Calculated properties

crystal & system & theory & remark & ground-state q$_{Bader}$(O) [e] & Q$_{Bader}$ of O (final state, incl. core-hole charge) [e] \\
\hline
bare amorphous HfO2 & surface O atom (bonded to H and 2 Hf; donating an H bond to S; 0.4 Å below the adsorbate-free surface's top heavy atom) beside reacted H2S (split into SH (on Hf) and H (on O)), coverage 0.84 per nm² & r2SCAN on r2SCAN+rVV10 geometries & one small patch, and a learned potential made the glass; other products may be lower & -1.36 & -0.82 \\